Computed values

With r²SCAN, we obtain for intermetallic YPd4In3 (space group P4/mmm, tetragonal) an enthalpy of formation of -0.7 eV atom⁻¹.

Calculations on C16H16N2O2S (space group P-1) with r²SCAN+rVV10 yield an enthalpy of formation of -0.1 eV atom⁻¹.

Calculations on ZrOsP (zirconium osmium phosphide) (space group Pnma, orthorhombic) with r²SCAN yield an enthalpy of formation of -1.0 eV atom⁻¹.

Calculations on Ga2TeSeS (space group Cc, monoclinic) with r²SCAN+rVV10 yield an enthalpy of formation of -0.6 eV atom⁻¹.

Calculations on intermetallic Ni2PdAl3 (space group P4/mmm, tetragonal) with r²SCAN yield an enthalpy of formation of -0.7 eV atom⁻¹.

With r²SCAN, we obtain for CuNbF6 (copper niobium fluoride) (space group P-31c, trigonal) an enthalpy of formation of -2.8 eV atom⁻¹.

Calculations on Rb2CaZn3F12 (rubidium calcium zinc fluoride) (space group R-3m, rhombohedral) with r²SCAN yield an enthalpy of formation of -2.7 eV atom⁻¹.

With r²SCAN, we obtain for Ta3As (tantalum arsenide) (space group I-4, tetragonal) an enthalpy of formation of -0.4 eV atom⁻¹.

With r²SCAN, we obtain for intermetallic SrCaGa2Sn2 (space group P63/mmc, hexagonal) an enthalpy of formation of -0.6 eV atom⁻¹.

With r²SCAN+U, we obtain for PbCo2(HPO4)(PO4)(OH)·H2O (space group P21/m, monoclinic) an enthalpy of formation of -1.8 eV atom⁻¹.

With r²SCAN+U, we obtain for Fe7CoCa3Sr5O24 (space group Cm, monoclinic) an enthalpy of formation of -2.2 eV atom⁻¹.

Calculations on Ca4Bi2S (calcium bismuth sulfide) (space group I4/mmm, tetragonal) with r²SCAN+rVV10 yield an enthalpy of formation of -1.4 eV atom⁻¹.

Calculations on Sr6Sc2Al4O15 (strontium scandium aluminum oxide) (space group C2, monoclinic) with r²SCAN yield an enthalpy of formation of -3.4 eV atom⁻¹.

With r²SCAN, we obtain for PuPtGeH (space group P-6m2) an enthalpy of formation of -0.8 eV atom⁻¹.

With r²SCAN, we obtain for monoclinic europium molybdate an enthalpy of formation of -2.5 eV atom⁻¹.

With r²SCAN, we obtain for Cu15Ga4Si (space group P4/mmm) an enthalpy of formation of -0.1 eV atom⁻¹.

With r²SCAN+U, we obtain for Ti3NbV2P6O24 (space group R3, rhombohedral) an enthalpy of formation of -2.7 eV atom⁻¹.

Calculations on intermetallic Zr2Ti3Ni4 (space group P21/c, monoclinic) with r²SCAN yield an enthalpy of formation of -0.3 eV atom⁻¹.

With r²SCAN, we obtain for LiHfON (space group P4/mmm) an enthalpy of formation of -2.4 eV atom⁻¹.

With r²SCAN+rVV10, we obtain for Cs3Eu2I2Br5 (space group I4/mmm) an enthalpy of formation of -2.1 eV atom⁻¹.

Calculations on Pd2La3B2N3 (space group I4/mmm, tetragonal) with r²SCAN yield an enthalpy of formation of -1.2 eV atom⁻¹.

With r²SCAN, we obtain for intermetallic MgCo4Sn6 (space group I-42m, tetragonal) an enthalpy of formation of 0.0 eV atom⁻¹.

With r²SCAN+U, we obtain for Na3FeIn2O6 (space group C2/m) an enthalpy of formation of -1.9 eV atom⁻¹.

With r²SCAN+rVV10, we obtain for Na2S·5H2O (space group Cmcm, orthorhombic) an enthalpy of formation of -1.1 eV atom⁻¹. Measurements on it find a formation enthalpy of -452.7 kcal/mol for Na2S(H2O)5 (298 K).

With r²SCAN, we obtain for intermetallic BaMg3Ga2 (space group Immm, orthorhombic) an enthalpy of formation of -0.3 eV atom⁻¹.

Calculations on intermetallic La14ZnIn (space group P4/mmm, tetragonal) with r²SCAN yield an enthalpy of formation of -0.1 eV atom⁻¹.

Calculations on NaBaScB2O6 (space group R-3, rhombohedral) with r²SCAN yield an enthalpy of formation of -3.0 eV atom⁻¹.

With r²SCAN, we obtain for Fr3KHg2F9 (francium potassium mercury fluoride) (space group P-3m1, trigonal) an enthalpy of formation of -2.3 eV atom⁻¹.

Calculations on LaAg2Al4Si (lanthanum silver aluminum silicide) (space group P4/nmm, tetragonal) with r²SCAN yield an enthalpy of formation of -0.3 eV atom⁻¹.

Calculations on Cs2Cu(SeO4)2·4H2O (space group P21/c, monoclinic) with r²SCAN yield an enthalpy of formation of -1.1 eV atom⁻¹.

With r²SCAN+rVV10, we obtain for Ba6Rh2IBr3 (space group C2/m) an enthalpy of formation of -1.3 eV atom⁻¹.

With r²SCAN, we obtain for Sc11Pd4Ag9 (space group Cmmm) an enthalpy of formation of -0.5 eV atom⁻¹.